MoFeGa (I4mm), (100) surface, 7.1 Å film
functional: revPBE
remark: doubtful
vacuum work function: 3.47 eV

Cu2TlS2 (#139), (101) facet, film 3.6 angstroms in thickness
functional: WC
remark: doubtful: it includes the strain energy of another functional's geometry
specific surface energy: 0.40 J m-2

NaNCO (R3m), (11-20) surface, 6.9 Å film
functional: r2SCAN
EA: 1.31 eV

ordered Na0.75Li0.25Br0.25Cl0.75 (#160)
functional: PBEsol
remark: doubtful
hole eff. mass (directional harmonic avg.): 2.707 m_0

ordered MoS0.75Se0.5Te0.75 (#156), antimony dopant on a selenium site (Sb_Se) (site 2 of 2), doped with 16.7% antimony
functional: PBE+D3(BJ)
cell length a: 3.310 Å
lattice parameter c: 25.50 Å
average distance from the dopant site to its 3 nearest neighbors: 2.707 Å
per-atom volume change ΔV/V_0: -0.113 %

Sc2TiSiO7 (#8)
functional: PBEsol
remark: doubtful
hole eff. mass (directional harmonic avg.): 4.751 m_0

2H-WTe2 (#194), two-dimensional structure, N = 4 layers
functional: rev-vdW-DF2
energy of cleavage: 0.35 J m-2

ordered Sc0.75Al0.25N (#166), neutral nitrogen vacancy (V_N) (next to 3 Al and 3 Sc), periodic cell with 32 atoms
functional: r2SCAN
average outward displacement of the defect's nearest neighbors: 0.072 Å
maximum host-atom displacement Δr_max: 0.096 Å

HfCoNiSi2 (#119), neutral silicon-on-nickel antisite (Si_Ni), 25-atom supercell, elemental reference states
functional: r2SCAN
remark: doubtful: it includes the strain energy of another functional's geometry
defect formation energy: 1.73 eV

Te5Se (#5)
functional: MACE-MPA-0+D3(BJ) (machine-learned potential)
remark: doubtful
isotropic shear modulus μ (Hill approximation): 10.66 GPa
VRH Young's modulus: 29.73 GPa
alloy formation energy referenced to the P3121 phases of tellurium and selenium: -0.839 meV per atom
ν (Hill average): 0.394
isotropic aggregate V_P: 3.004 km s⁻¹
transverse sound velocity v_t of the polycrystalline aggregate: 1.255 km s⁻¹

LaIrSi3 (I4mm)
functional: PBEsol
D(E) averaged from about 0.2 eV below to about 0.2 eV above E_F: 0.327 states/eV per atom

MnPSe3 (#148), two-dimensional structure, N = 2 layers
functional: rev-vdW-DF2
remark: not the ground state
net magnetization: 0.91 Bohr magnetons per atom

brucite-type H2CoO2, two-dimensional structure, 1-layer
functional: rev-vdW-DF2
computed VBM–CBM gap: 0.00 eV

Ga2AlAs3 (#44), (100) facet, film 8.1 angstroms in thickness
functional: PBEsol
EA: 4.15 eV

ordered AlP0.5As0.5 (#31), (100) facet, film 5.9 angstroms in thickness
functional: PBEsol
mean distance to the closest neighbouring atom: 2.373 Å
film thickness (nucleus to nucleus): 4.489 Å
minimum interatomic distance: 2.330 Å

MnRuP2 (#26)
functional: PBE
net magnetization: 0.07 Bohr magnetons per atom